Simulation summary

The Ga_Si–Li_i center in Si (q = 0) was studied in DFT (r2SCAN) (remark: such values missed their lab check; one k-point can split like atoms by about 0.3 eV; the frozen core may make Si's shifts 10 to 20% too large), where its Si 2p core-electron binding energy shift ΔCEBE referenced to defect-free bulk (initial-state model, mean of 3 atoms at a distance of 2.3 Å from the defect centre) equals -0.23 eV, its Si 2p core-electron binding energy shift ΔCEBE referenced to defect-free bulk (initial-state model, mean of 3 atoms at a distance of 3.1 Å from the defect centre) equals 0.16 eV, its initial-state chemical shift of the silicon 2p binding energy for one atom 3.5 Å from the centre of the defect, referenced to the perfect lattice equals -0.34 eV, its Si 2p core-electron binding energy shift ΔCEBE referenced to defect-free bulk (initial-state model, mean of 3 atoms at a distance of 3.6 Å from the defect centre) equals 0.18 eV, its initial-state chemical shift of the silicon 2p binding energy for one atom 4.0 Å from the centre of the defect, referenced to the perfect lattice equals -0.06 eV and its Si 2p core-electron binding energy shift ΔCEBE referenced to defect-free bulk (initial-state model, mean of 3 atoms at a distance of 4.8 Å from the defect centre) equals -0.10 eV. Within optB88-vdW//r²SCAN+rVV10, the reaction Ru(tmm)(CO)3 → Ru(tmm)(CO)2* + CO* (Ru(tmm)(CO)3 = tricarbonyl(trimethylenemethane)ruthenium) at a full inhibitor layer of acetylacetone (enol) (bound by Hacac → C5H7O2* + ½ H2; 3.3 per nm²), less one molecule per cell, on bare Mo(110) (1.54 nm² cell) (remark: not checked against measurements; the top may be a constrained point on the way into the layer) is found to have an E_TS relative to the separated reactants of 0.32 eV and a ΔE_TS, inhibited minus uninhibited surface, each at its best site of 4.81 eV. Within transition-state theory on rev-vdW-DF2//r²SCAN+rVV10, the reaction AsH3(g) → AsH2* + H* (dissociative adsorption) at the two atoms of one dimer (bare Ge and bare Ge) on clean Ge(001)-(2×1) surface, ε_xx = ε_yy = +1.5% (slab model with a 2.64 nm² lateral cell) (remark: r2SCAN+rVV10 missed its lab check on barriers) is found to have a log10 of the reaction rate per free site in s⁻¹ from the gas at 1 Torr and 300 °C of 1.4, a log10 of the reaction rate per free site in s⁻¹ from the gas at 1 Torr and 400 °C of 1.5, a log10 of the reaction rate per free site in s⁻¹ from the gas at 1 Torr and 500 °C of 1.7, a lg(k/s⁻¹), adsorbed state → TS, at 300 °C of 7.0, a lg(k/s⁻¹), adsorbed state → TS, at 400 °C of 7.8 and a lg(k/s⁻¹), adsorbed state → TS, at 500 °C of 8.4. An O atom (bonded to 4 In at 2.17 to 2.53 Å) in amorphous 4:1:1 indium-gallium-zinc oxide (non-defective cell, melt-quench realization 1) was studied in HSE06 on r²SCAN geometries (remark: such values missed their lab check; a learned potential made the glass), where its nuclear quadrupole coupling constant C_Q of ¹⁷O equals 5.83 MHz. The reaction H* + H* → H2(g) (recombinative desorption) at two neighbouring rebonded atoms at a step's foot (Ge-H and Ge-H) on otherwise Cl-covered Si(001)-(2×1) with SB steps (rebonded) (slab model with a 4.73 nm² lateral cell) was studied in r²SCAN+rVV10, where its d(H–H) at the TS (bond formed) equals 0.79 Å, its R(Ge-H) in the transition-state geometry, shorter of the two bonds broken equals 2.32 Å, its TS bond length of the longer of the two Ge–H bonds that are cleaved equals 2.32 Å and its lower bound on the imaginary vibrational wavenumber of the transition state equals 244 cm⁻¹. The initial uptake of tricarbonyl(trimethylenemethane)ruthenium with no inhibitor on clean Ru(0001) surface versus an a-SiO2 surface with 4.1 OH groups per nm² (at 10 Pa precursor) was studied in transition-state theory on rev-vdW-DF2//r²SCAN+rVV10 (no better than guessing on published processes) (remark: this method missed its lab check on sticking probabilities; first steps on ideal surfaces, not a film's selectivity; one patch of a glass that a learned potential made; the limits are for a further step that takes 1 s or no time; the reference surface relaxed to a lower form; the slab has a lower form; this approach missed its lab check on selectivity; uptake on Ru(0001) may be too high), where its lower limit of log_10[R_uptake(Ru(0001))/R_uptake(SiO2)] at 250 °C equals 7.9, its lower limit of log_10[R_uptake(Ru(0001))/R_uptake(SiO2)] at 350 °C equals 7.5, its upper end of the range of log10(rate on Ru(0001) / rate on SiO2) for uptake at 250 °C equals 10.3 and its upper end of the range of log10(rate on Ru(0001) / rate on SiO2) for uptake at 350 °C equals 11.6. Within harmonic transition-state theory on r²SCAN+rVV10//rev-vdW-DF2, the reaction Ru(C6H6)(chd)* + O* → Ru(cyclo[CH2CHCHCHCHCH])(C6H6)* + OH* on Ru(0001) precovered with 5.0 O per nm² (1.59 nm² cell, chd: 1,3-cyclohexadiene) (remark: the same calculation in rev-vdW-DF2 missed its lab check on clean surfaces' barriers; may be too fast, as any rise to the separated fragments isn't counted) is found to have a log10(k_f/s⁻¹) at 200 °C, per site at unit coverages of -6.6, a log10(k_f/s⁻¹) at 300 °C, per site at unit coverages of -3.1 and a log10(k_f/s⁻¹) at 400 °C, per site at unit coverages of -0.6. Within HSE06 (partly with r²SCAN force constants) + T-matrix and Boltzmann transport, a vanadium dopant on a carbon site in 4H-SiC (polytype 4H, site C(k), defect charge +3, V relaxed off-site (akin to interstitial + adjacent vacancy), scattering by free carriers excluded, direction-averaged) (remark: the same calculation in r2SCAN missed its lab check on dopants that give free carriers; the defect's scattering is probably a little low; from a small supercell, whose images affect the defect strongly) is found to have a concentration of defects at which the phonon thermal conductivity at room temperature falls by 10% of 1.6e+18 per cm³ and a concentration of defects at which the phonon thermal conductivity at room temperature falls by 50% of 2.9e+19 per cm³. a single Ru adatom on monolayer MoS2 under 3% of biaxial tension was studied in r²SCAN+rVV10 (remark: this method missed its lab check on metal adatoms), where its ΔE_ads from the free atom (negative = exothermic) equals -3.023 eV. Within HISS, Te on O's site in β-Ga2O3 (C2/m) (on the O site with 3 Ga neighbours at a mean 1.91 Å, net spin 0 μB at charge +4 and 1 μB at charge +3) (remark: the same atoms are lower as another defect; a lower electronic state was found; one charge is never the lowest (negative U); one vibration describes it poorly; an unsure charge correction; the host also self-traps holes; such barriers missed their lab check, and real ones can be far lower) is found to have a classical barrier to hole trapping by the defect in charge state +3, from configuration-coordinate curves of 0.14 eV. Within PBE0-D3(BJ)//ωB97X-D3(BJ), the gas-phase dissociative electron attachment e⁻ + SnMe3(SMe) → SnMe2(SMe) + CH3⁻ (remark: not checked against measurements) is found to have a thermochemical threshold at 0 K of 2.85 eV. Within PBE0-D3(BJ), the gas-phase reaction HfCl4(NCMe) → HfCl4 + MeCN (NCMe: acetonitrile) is found to have a length of the Hf-N bond to the dissociating ligand before dissociation of 2.360 Å, a Wiberg-Mayer bond order to the leaving group (total) of 0.33, a relaxed force constant of the breaking bond of 79 N/m, a Q_Bader(L), L = leaving ligand, reactant geometry of 0.05 e and an electronic dissociation energy to unrelaxed fragments of 103 kJ mol⁻¹. The reaction O-AlMeCl* + H2O → O-AlCl(OH)* + CH4 (co-reactant's ligand exchange; following O-H* + AlMe2Cl → O-AlMeCl* + CH4; the grafted Al is bonded to one O and two OH of the surface) on hydroxylated α-Al2O3 substrate, (0001) face, bridging OH site density 15.3 nm⁻² (slab model with a 1.37 nm² lateral cell) was studied in transition-state theory on rev-vdW-DF2//r²SCAN+rVV10 (remark: r2SCAN+rVV10 missed its lab check on barriers), where its log10 of the reaction rate per free site in s⁻¹ from the gas at 1 Torr and 100 °C equals 1.2, its log10 of the reaction rate per free site in s⁻¹ from the gas at 1 Torr and 200 °C equals 1.3, its log10 of the reaction rate per free site in s⁻¹ from the gas at 1 Torr and 300 °C equals 1.4, its log10 of the reaction rate per free site in s⁻¹ from the gas at 1 Torr and 400 °C equals 1.5, its lg(k/s⁻¹), adsorbed state → TS, at 100 °C equals 4.0 and its lg(k/s⁻¹), adsorbed state → TS, at 200 °C equals 5.7. Within DD-PBE0, the F-for-O substitution in amorphous Ga-Zn oxide with 2 Ga to every 1 Zn (O site originally coordinated by three Ga atoms at 1.86, 1.92 and 2.02 Å) (remark: a learned potential made the glass; not checked against measurements; one site in one model) is found to have a reaction energy for filling the oxygen vacancy with ½F2 (charge state 0 → +1, Fermi level at the CBM, negative if favorable) of -3.96 eV and a reaction energy for filling the oxygen vacancy with ½F2 (charge state +2 → +1, Fermi level at the CBM, negative if favorable) of -5.43 eV. Within r²SCAN with HSE06 band edges, Ir_Zr in t-ZrO2 (chemical potentials referenced to the elemental phases) (remark: not checked against measurements) is found to have an energy of defect formation with the Fermi level at the gap centre of 10.34 eV and a most stable charge state with the Fermi level at midgap of 0.00 e. Within binary-encounter-Bethe (BEB) theory on Hartree-Fock orbitals with an ωB97M-V threshold, gaseous HfCp(NH2) (name: amido(cyclopentadienyl)hafnium) (remark: not checked against measurements; Hartree-Fock's electronic state may differ from DFT's; spin-contaminated) is found to have a total electron-impact ionization cross section Q_ion(50 eV) of 18.6 Å², a total electron-impact ionization cross section Q_ion(70 eV) of 19.2 Å², a total electron-impact ionization cross section Q_ion(100 eV) of 18.3 Å², a total electron-impact ionization cross section Q_ion(200 eV) of 14.3 Å², a total electron-impact ionization cross section Q_ion(500 eV) of 8.27 Å² and a total electron-impact ionization cross section Q_ion(1000 eV) of 4.99 Å².